DFT results

tetragonal CdMoTeO₆ (cadmium telluromolybdate) (P4̄2₁m), hole self-trapping by r²SCAN+rVV10 => self-trapping energy EST 0.54 eV, level position above the VBM 1.52 eV, strain energy of the distorted lattice 0.98 eV, hopping energy barrier E_hop 0.54 eV
monoclinic Ag₃P₁₁ (Cm), self-localized electron by r²SCAN (remark: no self-trapped carrier was found) => self-trapping energy EST 0.00 eV
Li2PdO2 (Immm), self-trapped electron by r²SCAN => self-trapping energy EST 0.45 eV, depth of the level below the bottom of the conduction band 1.32 eV, strain energy of the distorted lattice 0.87 eV, hopping energy barrier E_hop 0.26 eV
tetragonal AgCuAl₂Te₄ (I4̄), self-localized electron by r²SCAN+rVV10 (remark: no self-trapped carrier was found) => self-trapping energy EST 0.00 eV
cubic Ag₃NbS₄ (P4̄3m), self-localized electron by r²SCAN+rVV10 (remark: no self-trapped carrier was found) => self-trapping energy EST 0.00 eV
triclinic SrWON₂ (P1), hole self-trapping by r²SCAN (remark: no self-trapped carrier was found) => self-trapping energy EST 0.00 eV
B1 calcium selenide, hole self-trapping by r²SCAN+rVV10 (remark: no self-trapped carrier was found) => self-trapping energy EST 0.00 eV
rhombohedral Sb2Te3 (R-3m), self-trapped hole by r²SCAN+rVV10 (remark: no self-trapped carrier was found) => self-trapping energy EST 0.00 eV
monoclinic Rb₃Tl₂I₅ (C2/m), hole self-trapping by r²SCAN+rVV10 => self-trapping energy EST 0.43 eV, level position above the VBM 1.10 eV, strain energy of the distorted lattice 0.67 eV, hopping energy barrier E_hop 0.17 eV
monoclinic ordered AgAlSe₀.₅S₁.₅ (C2), self-localized electron by r²SCAN (remark: no self-trapped carrier was found) => self-trapping energy EST 0.00 eV
trigonal AlSnSbO₆ (P3̄1c), self-localized electron by r²SCAN (remark: no self-trapped carrier was found) => self-trapping energy EST 0.00 eV
K2AuP (Cmcm), self-trapped electron by r²SCAN+rVV10 (remark: no self-trapped carrier was found) => self-trapping energy EST 0.00 eV